Calculated properties

crystal	symmetry	method	result
monoclinic C6H6Se4	P21	RS-DDH	computed lowest direct band-gap energy E_dir 2.308 eV
cubic CrIr2Sn	Fm-3m	MACE-MPA-0 (machine-learned potential)	lowest ω_opt(Γ) (< 0 if imaginary) 84.19 1/cm